Relaxed structures from a DFT study of a Si vacancy near the interface of HfO2 on Si(001)

They can include metastable forms and reference structures, such as a clean host or a free molecule. Learned potentials proposed many of the starting structures, and made any amorphous part.

A periodic cell (H4Hf39O90Si103, charge -2), relaxed in r2SCAN:
236
Lattice="10.8885 0 0 0 10.8885 0 -0.3885 -0.5417 31.6355" pbc="T T T"
O 1.259 9.263 0.184
O 1.146 4.089 0.27
Si 7.579 8.308 0.397
Si 0.113 10.419 0.437
Si 5.301 10.641 0.439
Si 2.366 3.023 0.562
Si 10.826 5.127 0.676
Si 2.323 8.144 0.739
Si 7.372 3.093 0.776
Si 5.765 4.908 0.751
Si 1.194 1.257 1.702
Si 9.263 9.401 1.72
Si 6.478 1.239 1.887
Si 9.248 3.959 1.938
Si 6.641 6.725 1.921
Si 3.875 9.433 1.903
Si 3.902 4.053 1.977
Si 1.072 6.672 2.028
Si 2.501 -0.048 3.204
Si 10.666 2.534 3.174
Si 7.945 10.749 3.181
Si 5.169 2.599 3.313
Si 7.998 5.4 3.329
Si 5.223 8.049 3.263
Si 10.547 8.07 3.26
Si 2.492 5.363 3.355
Si 1.099 9.455 4.546
Si 9.298 1.226 4.57
Si 1.068 3.945 4.628
Si 6.583 3.997 4.622
Si 6.611 9.367 4.632
Si 3.829 1.253 4.651
Si 3.851 6.737 4.667
Si 9.307 6.714 4.738
Si 5.247 10.782 5.946
Si 2.477 2.631 5.979
Si 7.978 2.622 5.951
Si 5.217 5.362 6
Si 2.448 8.102 5.961
Si 10.641 10.769 5.96
Si 10.589 5.287 6.087
Si 7.888 7.965 6.121
Si 1.13 1.26 7.303
Si 6.578 1.293 7.304
Si 3.873 3.974 7.333
Si 1.121 6.702 7.35
Si 3.856 9.456 7.289
Si 9.292 9.405 7.357
Si 9.123 3.984 7.512
Si 6.565 6.515 7.56
Si 2.542 -0.042 8.647
Si 10.702 2.661 8.637
Si 5.217 8.105 8.645
Si 7.97 -0.045 8.679
Si 5.438 2.836 8.686
Si 2.552 5.391 8.695
Si 10.596 8 8.732
Si 7.4 4.771 9.339
Si 3.954 1.391 9.93
Si 9.368 1.336 10.018
Si 1.162 4.033 10.035
Si 9.164 6.553 10.033
Si 1.17 9.45 9.977
Si 6.589 9.469 10.018
Si 3.926 6.77 10.06
Si 8.081 2.991 11.094
Si 5.542 5.435 11.148
Si -0.106 -0.003 11.331
Si 5.256 0.027 11.335
Si 2.605 2.709 11.356
Si 10.732 5.442 11.41
Si 7.967 8.092 11.364
Si 2.569 8.171 11.366
Si 6.647 1.596 12.449
Si 4.074 4.122 12.573
Si 9.362 9.526 12.571
Si 1.262 6.797 12.723
Si 1.239 1.357 12.757
Si 9.398 4.063 12.765
Si 6.615 6.761 12.78
Si 3.912 9.537 12.755
Si 8.006 0.168 13.705
Si 10.701 8.181 13.948
Si 5.317 2.757 14.045
Si 2.742 5.447 14.021
Si -0.077 2.758 14.147
Si 5.249 8.139 14.123
Si 2.573 0.009 14.169
Si 8.018 5.399 14.157
Si 6.72 9.687 15.081
Si 9.269 1.36 15.266
Si 9.482 6.788 15.391
Si 1.148 9.457 15.41
Si 4.013 1.36 15.516
Si 1.389 4.134 15.467
Si 6.624 4.055 15.567
Si 3.96 6.766 15.618
Si 8.137 8.403 16.37
Si 10.349 -0.25 16.525
Si 2.011 7.649 16.635
Si 5.592 0.033 16.718
Si 0.373 5.894 16.678
Si 7.712 2.332 16.755
Si 2.965 3.007 16.872
Si 5.188 5.238 17.082
O 9.201 9.524 17.188
O 6.672 1.148 17.33
O 6.988 7.747 17.284
O 4.081 4.053 17.606
H 8.408 2.883 17.949
O 10.61 0.461 18.003
H 2.185 8.073 18.045
O 5.036 9.94 17.953
O 0.023 5.428 18.199
O 2.399 2.365 18.286
O 5.801 5.796 18.514
Hf 6.006 8.033 18.996
Hf 9.251 10.255 19.28
Hf 1.019 1.423 19.424
O 7.741 9.007 19.407
O 1.7 10.326 19.53
O 3.939 7.92 19.573
Hf 3.708 10.028 19.677
O 10.599 2.864 19.775
O 8.614 6.185 19.846
O 8.101 0.914 19.879
O 4.339 1.097 19.93
Hf 10.148 4.887 19.934
O 5.986 3.042 20.035
Hf 3.944 3.204 20.149
O 10.134 8.777 20.301
Hf 6.849 4.995 20.419
O 2.49 4.593 20.471
O 8.524 3.805 20.625
O 5.508 9.772 20.622
O 6.541 7.16 20.728
O 10.509 0.407 20.766
Hf 6.26 0.945 20.761
O 4.829 5.097 21.025
O 2.092 1.998 21.053
Hf 3.361 6.651 21.125
Hf 8.399 7.879 21.166
Hf 9.234 2.043 21.355
O 0.357 5.301 21.536
Hf 0.879 9.613 21.464
O 1.537 7.674 21.575
O 2.972 10.1 21.621
O 7.643 9.912 21.898
O 7.344 1.967 22.178
O 4.041 2.924 22.209
Hf 1.686 3.832 22.267
O 4.444 7.695 22.325
O 9.156 6.381 22.425
O 6.914 4.978 22.477
O 5.265 0.519 22.64
O -0.209 2.847 22.554
Hf 3.218 0.902 22.722
Hf 5.719 9.147 22.747
O 3.052 5.462 22.93
O 10.207 8.764 22.859
Hf 0.181 6.787 22.997
O 1.092 -0.215 23.25
Hf 5.032 4.552 23.2
O 7.426 7.982 23.252
O 9.236 0.788 23.418
O 2.058 2.286 23.674
Hf 8.639 9.773 23.724
Hf 7.852 6.027 24.018
Hf 0.228 1.506 24.082
Hf 6.811 1.508 24.089
O 0.879 5.062 24.063
O 1.66 7.748 24.346
O 5.994 3.258 24.363
O 6.678 10.376 24.425
O 3.324 -0.223 24.482
O 5.745 6.003 24.516
O 9.954 6.671 24.845
O 4.982 8.607 24.758
Hf 2.633 6.005 24.958
O 3.68 4.255 25.101
O 8.557 4.434 25.23
Hf 1.673 9.598 25.263
O 0.268 2.88 25.545
O 5.151 1.359 25.617
O 8.852 9.626 25.718
O 0.739 0.423 25.79
O 7.997 1.522 25.784
Hf 10.534 4.824 25.78
O 7.67 7.058 25.846
Hf 4.792 10.292 25.898
Hf 5.694 7.271 26.101
Hf 4.385 3.005 26.427
O 3.681 6.847 26.495
O 1.433 5.684 26.562
Hf 9.432 7.785 26.579
O 0.355 8.739 26.714
O 3.057 9.516 26.78
Hf 7.818 3.285 26.872
O 5.958 4.172 26.913
O 6.227 9.197 27.063
Hf 8.017 -0.147 27.34
Hf 0.489 1.834 27.366
O 2.52 2.694 27.361
O 9.798 3.395 27.367
O 9.908 6.005 27.524
O 9.829 0.505 27.876
O 4.513 0.312 27.961
O 7.117 1.685 28.055
Hf 2.392 6.685 28.149
O 6.129 6.718 28.116
O 8.921 8.905 28.225
O 1.443 0.228 28.559
O 3.707 5.268 28.677
Hf -0.065 9.728 28.719
O 4.748 2.931 28.782
O 7.844 4.315 28.758
Hf 3.125 9.942 28.825
Hf 5.877 4.875 28.913
Hf 10.124 4.636 29.04
O 1.63 8.472 29.002
O 0.548 2.979 29.1
O 6.93 -0.478 29.213
Hf 2.523 3.612 29.186
O 1.234 5.373 29.194
O 4.311 8.36 29.183
Hf 6.309 8.452 29.21
Hf 5.655 1.151 29.315
O 7.426 7.295 30.49
O 10.206 10.214 30.54
O 4.392 -0.108 30.628
O 2.764 2.408 30.762
O 5.344 4.803 30.818
H 7.17 2.215 30.914
O 9.771 5.094 30.925
H 2.577 6.92 31.211
O 6.02 8.944 31.553

A periodic cell (H4Hf39O90Si103), relaxed in r2SCAN:
236
Lattice="10.8885 0 0 0 10.8885 0 -0.3885 -0.5417 31.6355" pbc="T T T"
O 1.33 9.323 0.203
O 1.183 4.136 0.299
Si 7.635 8.375 0.406
Si 0.161 10.456 0.426
Si 5.372 10.716 0.456
Si 2.404 3.072 0.572
Si 5.803 4.969 0.75
Si -0.009 5.194 0.68
Si 2.402 8.201 0.732
Si 7.429 3.176 0.769
Si 1.228 1.309 1.699
Si 9.329 9.453 1.729
Si 6.535 1.334 1.891
Si 9.294 4.039 1.941
Si 6.689 6.783 1.915
Si 3.939 9.494 1.905
Si 3.945 4.103 1.991
Si 1.17 6.727 2.038
Si 8.014 -0.037 3.146
Si 2.548 0.007 3.188
Si 10.716 2.615 3.167
Si 10.63 8.123 3.246
Si 5.213 2.663 3.328
Si 8.041 5.467 3.329
Si 5.282 8.1 3.258
Si 2.58 5.424 3.403
Si 1.17 9.504 4.536
Si 3.853 1.315 4.644
Si 9.359 1.306 4.558
Si 1.099 4.016 4.649
Si 6.632 4.064 4.63
Si 6.656 9.486 4.556
Si 3.986 6.782 4.732
Si 9.367 6.787 4.709
Si 5.256 -0.082 5.911
Si 10.727 -0.017 5.917
Si 7.972 2.645 5.944
Si 2.506 8.127 5.949
Si 2.53 2.712 5.984
Si 8.01 8.179 5.998
Si 5.425 5.441 6.128
Si 10.573 5.351 6.119
Si 1.162 1.344 7.294
Si 6.601 1.268 7.273
Si 3.935 4.058 7.336
Si 1.157 6.748 7.331
Si 3.9 9.473 7.278
Si 9.385 9.546 7.306
Si 9.066 3.988 7.536
Si 6.885 6.821 7.551
Si 2.549 -0.027 8.631
Si 5.296 2.654 8.647
Si 7.988 -0.032 8.674
Si 10.669 2.68 8.678
Si 2.556 5.413 8.683
Si 5.291 8.148 8.676
Si 10.695 8.151 8.659
Si 6.926 4.032 9.651
Si 9.104 6.807 9.741
Si 3.868 1.339 10
Si 9.387 1.289 10.041
Si 1.137 4.063 10.012
Si 3.973 6.75 10.016
Si 1.232 9.479 9.983
Si 6.575 9.543 10.047
Si 5.481 5.353 11.181
Si 10.557 5.453 11.222
Si -0.093 -0.043 11.349
Si 8.03 2.736 11.286
Si 2.58 8.12 11.342
Si 7.939 8.114 11.315
Si 5.192 -0.003 11.389
Si 2.53 2.707 11.368
Si 6.577 1.447 12.599
Si 4.02 4.05 12.604
Si 1.164 6.755 12.61
Si 9.361 9.484 12.57
Si 9.352 4.073 12.724
Si 6.644 6.71 12.731
Si 1.21 1.332 12.775
Si 3.872 9.474 12.772
Si 7.99 0.052 13.774
Si 10.688 8.132 13.93
Si 2.652 5.414 13.964
Si -0.123 2.747 14.115
Si 5.271 2.715 14.1
Si 5.229 8.06 14.084
Si 2.544 -0.032 14.178
Si 7.998 5.368 14.165
Si 6.685 9.578 15.107
Si 9.25 1.331 15.263
Si 1.347 4.098 15.44
Si 9.473 6.753 15.388
Si 1.115 9.414 15.403
Si 3.974 1.302 15.535
Si 6.598 4.028 15.58
Si 3.909 6.708 15.562
Si 8.12 8.341 16.404
Si 10.326 -0.282 16.534
Si 1.995 7.614 16.617
Si 5.562 -0.028 16.719
Si 0.356 5.855 16.678
Si 7.688 2.289 16.752
Si 2.915 2.959 16.855
Si 5.136 5.203 17.072
O 9.172 9.495 17.174
O 6.656 1.089 17.288
O 6.983 7.663 17.307
O 4.03 4.013 17.545
H 8.388 2.828 17.945
O 5.01 9.892 17.945
O 10.589 0.426 18.001
H 2.221 8.033 18.019
O 2.327 2.321 18.242
O 0.002 5.383 18.185
O 5.717 5.77 18.501
Hf 5.975 8.002 19.011
Hf 9.227 10.234 19.289
Hf 0.998 1.399 19.442
O 7.716 8.986 19.396
O 1.675 10.297 19.531
O 3.909 7.897 19.573
Hf 3.682 10.008 19.692
O 10.576 2.838 19.777
O 8.591 6.156 19.836
O 8.083 0.899 19.872
O 4.333 1.072 19.914
Hf 10.124 4.861 19.941
O 5.978 3.023 20.025
Hf 3.945 3.179 20.201
O 10.112 8.751 20.297
Hf 6.834 4.963 20.436
O 2.481 4.568 20.475
O 8.511 3.784 20.641
O 5.488 9.737 20.617
O 6.52 7.127 20.724
O 10.486 0.381 20.77
Hf 6.248 0.901 20.767
O 4.817 5.067 21.044
O 2.089 1.98 21.052
Hf 3.341 6.626 21.131
Hf 8.381 7.857 21.162
Hf 9.214 2.016 21.369
O 0.339 5.283 21.531
Hf 0.858 9.589 21.47
O 1.522 7.653 21.575
O 2.952 10.082 21.625
O 7.623 9.906 21.886
O 7.316 1.947 22.176
O 4.049 2.889 22.233
Hf 1.659 3.817 22.273
O 4.427 7.675 22.325
O 9.138 6.365 22.417
O 6.904 4.957 22.485
O 5.245 0.482 22.641
O -0.225 2.829 22.555
Hf 3.199 0.876 22.741
O 10.189 8.749 22.849
Hf 5.699 9.126 22.752
O 3.037 5.44 22.93
Hf 0.161 6.773 22.995
Hf 5.022 4.537 23.218
O 7.413 7.972 23.242
O 1.079 -0.235 23.259
O 9.222 0.777 23.406
O 2.039 2.271 23.674
Hf 8.623 9.762 23.717
Hf 7.839 6.019 24.018
Hf 0.211 1.488 24.091
Hf 6.798 1.501 24.093
O 0.863 5.049 24.057
O 1.642 7.738 24.346
O 6.001 3.259 24.39
O 6.674 10.368 24.434
O 3.311 -0.242 24.492
O 5.732 6 24.516
O 9.939 6.665 24.841
O 4.974 8.598 24.758
Hf 2.621 5.996 24.947
O 3.672 4.245 25.097
O 8.548 4.429 25.223
Hf 1.667 9.586 25.268
O 0.255 2.868 25.548
O 5.136 1.354 25.601
O 8.868 9.624 25.709
O 0.736 0.41 25.8
O 7.999 1.524 25.775
Hf 10.518 4.811 25.773
O 7.656 7.054 25.845
Hf 4.799 10.287 25.895
Hf 5.679 7.263 26.103
Hf 4.382 3.003 26.424
O 1.415 5.663 26.547
O 3.664 6.836 26.491
Hf 9.418 7.779 26.575
O 0.358 8.717 26.737
O 3.066 9.497 26.788
Hf 7.805 3.296 26.863
O 5.944 4.19 26.913
O 6.236 9.205 27.055
Hf 8.02 -0.128 27.32
Hf 0.487 1.834 27.371
O 2.513 2.699 27.361
O 9.783 3.392 27.37
O 9.9 6 27.522
O 9.831 0.499 27.878
O 4.507 0.33 27.951
O 7.112 1.707 28.035
Hf 2.336 6.666 28.119
O 6.121 6.735 28.123
O 8.905 8.901 28.223
O 1.443 0.224 28.564
O 3.682 5.291 28.685
Hf -0.06 9.722 28.703
O 4.74 2.953 28.785
O 7.833 4.333 28.764
Hf 3.135 9.933 28.806
Hf 5.859 4.892 28.903
Hf 10.096 4.636 29.039
O 1.655 8.462 29.005
O 0.536 2.979 29.109
O 6.949 -0.441 29.199
Hf 2.513 3.623 29.18
O 1.209 5.369 29.19
Hf 6.38 8.481 29.188
Hf 5.648 1.168 29.294
O 4.401 8.462 29.267
O 7.481 7.351 30.513
O 10.224 10.212 30.538
O 4.453 -0.014 30.679
O 2.787 2.447 30.777
O 5.345 4.849 30.823
H 7.239 2.287 30.923
O 9.807 5.145 30.939
H 2.654 6.976 31.208
O 6.106 9.031 31.611

A periodic cell (H4Hf39O90Si103, charge +2), relaxed in r2SCAN:
236
Lattice="10.8885 0 0 0 10.8885 0 -0.3885 -0.5417 31.6355" pbc="T T T"
O 6.517 9.584 0.006
O 1.338 9.327 0.194
O 1.186 4.128 0.311
Si 7.648 8.383 0.397
Si 0.164 10.454 0.407
Si 2.404 3.058 0.547
Si 5.395 10.728 0.454
Si 5.835 4.955 0.739
Si 10.864 5.175 0.656
Si 2.408 8.2 0.703
Si 7.465 3.153 0.774
Si 1.237 1.297 1.684
Si 9.337 9.456 1.721
Si 6.557 1.319 1.897
Si 3.973 4.085 1.943
Si 6.699 6.788 1.905
Si 3.944 9.499 1.881
Si 9.311 4.019 1.954
Si 1.143 6.728 1.982
Si 2.551 -0.005 3.176
Si 10.734 2.579 3.159
Si 5.277 8.113 3.237
Si 10.634 8.13 3.221
Si 8.029 10.833 3.152
Si 5.224 2.648 3.298
Si 2.581 5.423 3.293
Si 8.052 5.465 3.306
Si 1.163 9.505 4.529
Si 3.879 1.3 4.624
Si 9.366 1.283 4.559
Si 1.176 4.001 4.563
Si 6.63 4.054 4.577
Si 3.914 6.793 4.632
Si 6.676 9.465 4.573
Si 9.38 6.784 4.675
Si 5.27 -0.069 5.919
Si 10.701 -0.064 5.936
Si 8.01 2.683 5.901
Si 2.513 8.147 5.929
Si 2.526 2.652 5.959
Si 5.284 5.407 5.953
Si 10.729 5.386 5.969
Si 7.991 8.1 6.011
Si 1.168 1.304 7.297
Si 6.677 1.31 7.278
Si 9.332 4.008 7.326
Si 3.888 4.092 7.304
Si 1.188 6.762 7.319
Si 3.912 9.475 7.28
Si 9.346 9.483 7.332
Si 6.624 6.695 7.389
Si 5.118 2.53 8.506
Si 2.538 -0.063 8.612
Si 10.731 2.683 8.648
Si 7.992 -0.04 8.692
Si 2.538 5.415 8.702
Si 5.265 8.129 8.654
Si 10.687 8.101 8.669
Si 7.983 5.309 8.771
Si 3.861 1.299 10.035
Si 9.336 1.387 9.998
Si 1.168 4.043 10.044
Si 3.945 6.766 10.02
Si 1.188 9.486 9.986
Si 6.6 9.487 10.03
Si 9.334 6.727 10.061
Si -0.14 0.013 11.349
Si 7.988 2.874 11.256
Si 5.239 -0.031 11.384
Si 2.531 2.683 11.395
Si 5.294 5.445 11.422
Si 10.735 5.423 11.423
Si 7.954 8.105 11.371
Si 2.561 8.16 11.383
Si 6.57 1.517 12.556
Si 9.357 9.516 12.592
Si 3.957 4.019 12.706
Si 1.248 6.785 12.735
Si 1.19 1.333 12.795
Si 9.342 4.088 12.775
Si 6.656 6.742 12.815
Si 3.88 9.504 12.785
Si 7.997 0.112 13.772
Si 10.69 8.165 13.973
Si 5.282 2.711 14.139
Si 2.664 5.441 14.087
Si 5.211 8.108 14.135
Si 2.54 -0.016 14.199
Si -0.14 2.737 14.152
Si 8 5.38 14.227
Si 6.676 9.642 15.107
Si 9.234 1.349 15.301
Si 9.462 6.788 15.422
Si 1.119 9.437 15.439
Si 1.308 4.107 15.483
Si 3.962 1.323 15.551
Si 6.594 4.037 15.616
Si 3.933 6.742 15.63
Si 8.094 8.378 16.423
Si 10.317 -0.269 16.561
Si 5.538 -0.001 16.746
Si 0.34 5.878 16.717
Si 1.989 7.633 16.655
Si 7.679 2.306 16.803
Si 2.895 2.973 16.88
Si 5.135 5.219 17.105
O 9.162 9.506 17.175
O 6.635 1.111 17.308
O 6.918 7.71 17.273
O 4.005 4.045 17.526
O 4.976 9.904 17.934
O 10.573 0.439 18.014
H 8.379 2.843 17.993
H 2.205 8.045 18.058
O 2.32 2.31 18.244
O -0.004 5.397 18.21
O 5.73 5.775 18.517
Hf 5.966 8.005 19.049
Hf 9.224 10.234 19.315
O 7.724 8.97 19.383
Hf 0.995 1.401 19.472
O 1.66 10.292 19.525
O 3.901 7.888 19.569
Hf 3.663 10.002 19.704
O 10.567 2.837 19.778
O 8.574 6.143 19.826
O 8.077 0.899 19.871
O 4.332 1.06 19.919
O 5.98 3.018 20.014
Hf 10.109 4.855 19.971
Hf 3.954 3.166 20.248
O 10.114 8.74 20.294
O 2.482 4.549 20.487
Hf 6.833 4.95 20.458
O 5.492 9.713 20.593
O 8.508 3.777 20.672
O 6.519 7.124 20.745
O 10.481 0.376 20.78
Hf 6.244 0.88 20.771
O 2.093 1.969 21.067
O 4.816 5.053 21.058
Hf 3.329 6.61 21.14
Hf 8.388 7.849 21.171
Hf 9.202 2.004 21.39
O 0.343 5.276 21.539
Hf 0.851 9.572 21.477
O 1.518 7.641 21.578
O 2.943 10.069 21.625
O 7.626 9.892 21.871
O 7.297 1.934 22.177
O 4.069 2.859 22.258
Hf 1.65 3.81 22.291
O 4.415 7.668 22.321
O 9.133 6.346 22.406
O 6.901 4.938 22.499
O 5.239 0.443 22.636
O -0.228 2.821 22.559
Hf 3.195 0.854 22.757
O 10.178 8.734 22.841
Hf 5.699 9.102 22.752
O 3.035 5.428 22.934
Hf 0.154 6.763 23.001
Hf 5.021 4.524 23.238
O 7.419 7.966 23.245
O 1.071 -0.253 23.263
O 9.217 0.771 23.392
O 2.034 2.255 23.679
Hf 8.619 9.756 23.718
Hf 7.836 6.011 24.019
Hf 0.205 1.474 24.093
Hf 6.783 1.49 24.094
O 0.858 5.035 24.056
O 1.629 7.722 24.348
O 6.012 3.257 24.421
O 6.674 10.354 24.435
O 3.297 -0.266 24.495
O 5.724 5.995 24.513
O 4.97 8.583 24.749
O 9.926 6.654 24.835
Hf 2.614 5.983 24.95
O 3.665 4.23 25.09
O 8.542 4.419 25.209
Hf 1.653 9.569 25.266
O 0.247 2.853 25.546
O 5.116 1.337 25.573
O 8.873 9.612 25.704
O 0.723 0.392 25.799
O 7.997 1.511 25.761
Hf 10.508 4.793 25.765
O 7.644 7.037 25.85
Hf 4.797 10.271 25.883
Hf 5.666 7.249 26.103
Hf 4.372 2.985 26.414
O 1.403 5.638 26.543
O 3.652 6.817 26.498
Hf 9.404 7.763 26.573
O 0.352 8.697 26.748
Hf 7.783 3.292 26.837
O 3.064 9.466 26.781
O 5.921 4.192 26.906
O 6.232 9.197 27.048
Hf 8.013 -0.128 27.304
O 2.499 2.691 27.35
Hf 0.474 1.82 27.366
O 9.761 3.372 27.359
O 9.89 5.982 27.511
O 4.49 0.328 27.931
O 9.822 0.483 27.876
O 7.092 1.706 28.008
Hf 2.3 6.644 28.112
O 6.102 6.734 28.125
O 8.887 8.885 28.221
O 1.433 0.207 28.559
O 7.815 4.327 28.744
O 3.658 5.295 28.71
Hf -0.071 9.707 28.688
O 4.721 2.953 28.776
Hf 3.122 9.912 28.773
Hf 5.845 4.887 28.884
Hf 10.067 4.611 29.019
O 1.655 8.444 29.007
O 0.519 2.964 29.103
O 6.949 -0.434 29.186
Hf 2.495 3.614 29.162
O 1.179 5.353 29.192
Hf 6.403 8.486 29.167
Hf 5.631 1.164 29.267
O 4.435 8.514 29.311
O 7.498 7.359 30.514
O 10.21 10.207 30.533
O 4.492 0.037 30.71
O 2.773 2.428 30.757
O 5.376 4.832 30.822
H 7.307 2.263 30.942
O 9.757 5.092 30.932
H 2.668 6.971 31.189

A periodic cell (H4Hf39O90Si103, charge -1, net moment 1 μB), relaxed in r2SCAN:
236
Lattice="10.8885 0 0 0 10.8885 0 -0.3885 -0.5417 31.6355" pbc="T T T"
O 1.352 9.288 0.188
O 1.219 4.105 0.278
Si 7.649 8.322 0.389
Si 0.182 10.42 0.426
Si 5.381 10.661 0.452
Si 2.43 3.027 0.551
Si 5.855 4.903 0.741
Si 0.013 5.146 0.678
Si 2.41 8.159 0.732
Si 7.463 3.094 0.772
Si 1.258 1.263 1.688
Si 9.342 9.406 1.712
Si 6.561 1.248 1.903
Si 4 4.043 1.947
Si 9.322 3.978 1.934
Si 6.714 6.733 1.912
Si 3.961 9.438 1.913
Si 1.175 6.684 2.031
Si 10.738 2.55 3.15
Si 2.571 -0.039 3.19
Si 10.635 8.088 3.242
Si 8.026 10.743 3.184
Si 5.239 2.601 3.315
Si 2.648 5.381 3.328
Si 8.068 5.415 3.324
Si 5.314 8.053 3.276
Si 9.371 1.241 4.549
Si 1.21 3.956 4.535
Si 1.18 9.467 4.539
Si 3.899 1.245 4.648
Si 6.638 4.018 4.615
Si 3.993 6.731 4.713
Si 9.382 6.748 4.71
Si 6.709 9.348 4.662
Si 10.701 -0.099 5.935
Si 8.027 2.64 5.917
Si 10.789 5.354 5.939
Si 2.553 8.114 5.942
Si 5.323 10.776 5.945
Si 2.525 2.628 5.95
Si 5.372 5.361 6.104
Si 7.977 7.928 6.179
Si 9.399 4.007 7.24
Si 1.179 1.265 7.289
Si 6.635 1.31 7.299
Si 3.871 4.004 7.302
Si 1.198 6.761 7.325
Si 3.974 9.41 7.3
Si 9.351 9.451 7.335
Si 6.821 6.364 7.798
Si 2.591 -0.072 8.628
Si 10.729 2.682 8.633
Si 7.985 -0.045 8.671
Si 5.258 2.687 8.652
Si 2.556 5.406 8.682
Si 5.324 8.023 8.702
Si 10.706 8.115 8.7
Si 6.608 4.354 9.645
Si 9.186 6.705 9.79
Si 3.87 1.331 9.995
Si 9.325 1.393 9.985
Si 1.147 4.066 10.023
Si 1.19 9.528 9.983
Si 6.589 9.495 10.037
Si 3.875 6.802 10.067
Si 7.965 2.948 11.138
Si 10.727 0.037 11.317
Si 5.289 5.415 11.319
Si 10.626 5.489 11.28
Si 7.976 8.084 11.301
Si 5.218 0.001 11.368
Si 2.522 2.702 11.372
Si 2.518 8.196 11.375
Si 6.582 1.554 12.507
Si 9.328 9.525 12.552
Si 3.922 4.065 12.689
Si 9.331 4.12 12.704
Si 1.175 6.791 12.672
Si 6.613 6.76 12.748
Si 1.172 1.357 12.771
Si 3.868 9.522 12.776
Si 7.971 0.137 13.724
Si 10.662 8.186 13.931
Si 2.618 5.453 14.047
Si 5.262 2.735 14.09
Si -0.159 2.781 14.11
Si 5.217 8.115 14.105
Si 2.524 0.007 14.176
Si 7.977 5.407 14.158
Si 6.67 9.666 15.085
Si 9.223 1.368 15.261
Si 9.443 6.802 15.385
Si 1.101 9.451 15.405
Si 3.955 1.344 15.538
Si 1.291 4.131 15.481
Si 6.582 4.06 15.572
Si 3.907 6.757 15.602
Si 8.094 8.402 16.379
Si 10.31 -0.243 16.525
Si 1.97 7.652 16.634
Si 5.544 0.02 16.722
Si 0.319 5.903 16.694
Si 7.667 2.33 16.755
Si 2.901 3.003 16.868
Si 5.135 5.24 17.077
O 9.156 9.535 17.175
O 6.628 1.14 17.311
O 6.95 7.73 17.284
O 4.019 4.058 17.565
H 8.364 2.873 17.949
O 5.002 9.926 17.95
O 10.58 0.457 18.001
H 2.16 8.08 18.04
O -0.024 5.445 18.213
O 2.35 2.359 18.277
O 5.743 5.792 18.508
Hf 5.974 8.026 19.006
Hf 9.224 10.249 19.284
Hf 0.992 1.417 19.436
O 7.718 8.995 19.398
O 1.671 10.319 19.529
O 3.908 7.914 19.572
Hf 3.678 10.022 19.684
O 10.572 2.859 19.777
O 8.577 6.171 19.843
O 8.076 0.91 19.875
O 4.318 1.088 19.924
O 5.965 3.035 20.026
Hf 10.116 4.88 19.952
Hf 3.926 3.194 20.175
O 10.111 8.767 20.297
Hf 6.825 4.982 20.426
O 2.473 4.585 20.476
O 8.499 3.796 20.638
O 5.487 9.759 20.614
O 6.513 7.151 20.73
O 10.483 0.399 20.768
Hf 6.237 0.93 20.762
O 4.81 5.085 21.034
O 2.075 1.992 21.054
Hf 3.339 6.642 21.128
Hf 8.377 7.87 21.164
Hf 9.21 2.031 21.364
O 0.34 5.294 21.54
Hf 0.856 9.603 21.466
O 1.519 7.666 21.573
O 2.948 10.092 21.621
O 7.627 9.903 21.887
O 7.316 1.959 22.177
O 4.032 2.909 22.219
Hf 1.663 3.827 22.274
O 4.421 7.691 22.325
O 9.14 6.374 22.418
O 6.898 4.967 22.48
O 5.245 0.499 22.638
O -0.228 2.84 22.555
Hf 3.198 0.888 22.731
Hf 5.702 9.136 22.746
O 3.037 5.455 22.929
O 10.192 8.757 22.853
Hf 0.164 6.783 22.997
Hf 5.017 4.546 23.208
O 7.413 7.975 23.248
O 1.078 -0.223 23.253
O 9.217 0.784 23.408
O 2.04 2.278 23.674
Hf 8.624 9.766 23.719
Hf 7.841 6.02 24.016
Hf 0.21 1.497 24.085
Hf 6.8 1.503 24.093
O 0.869 5.057 24.061
O 1.647 7.746 24.345
O 5.977 3.252 24.377
O 6.673 10.371 24.423
O 3.314 -0.23 24.489
O 5.735 6.001 24.515
O 9.943 6.667 24.842
O 4.975 8.602 24.757
Hf 2.625 6.005 24.952
O 3.672 4.255 25.095
O 8.553 4.428 25.223
Hf 1.67 9.593 25.266
O 0.261 2.873 25.544
O 5.15 1.349 25.616
O 8.859 9.623 25.711
O 0.733 0.415 25.792
O 7.999 1.523 25.776
Hf 10.527 4.817 25.775
O 7.662 7.052 25.843
Hf 4.794 10.285 25.899
Hf 5.687 7.267 26.102
Hf 4.395 3.008 26.415
O 3.675 6.838 26.495
O 1.424 5.674 26.554
Hf 9.422 7.78 26.576
O 0.355 8.726 26.724
O 3.063 9.504 26.786
Hf 7.821 3.287 26.869
O 5.964 4.183 26.903
O 6.235 9.201 27.055
Hf 8.021 -0.137 27.33
Hf 0.495 1.832 27.366
O 2.523 2.697 27.352
O 9.799 3.392 27.368
O 9.906 6.002 27.522
O 9.835 0.501 27.877
O 4.514 0.315 27.962
O 7.122 1.696 28.046
Hf 2.368 6.668 28.135
O 6.132 6.727 28.117
O 8.913 8.902 28.222
O 1.451 0.222 28.555
O 3.703 5.279 28.692
Hf -0.053 9.722 28.699
O 4.753 2.941 28.765
O 7.85 4.323 28.758
Hf 3.138 9.93 28.819
Hf 5.879 4.882 28.899
Hf 10.116 4.632 29.039
O 1.653 8.46 28.997
O 0.549 2.974 29.103
O 6.947 -0.458 29.201
Hf 2.527 3.611 29.175
O 1.227 5.364 29.186
O 4.374 8.415 29.232
Hf 6.364 8.465 29.201
Hf 5.655 1.159 29.305
O 7.486 7.309 30.486
O 10.245 10.19 30.537
O 4.456 -0.066 30.668
O 2.802 2.4 30.743
O 5.396 4.799 30.814
H 7.261 2.199 30.921
O 9.823 5.105 30.939
H 2.661 6.933 31.205
O 6.101 8.969 31.572
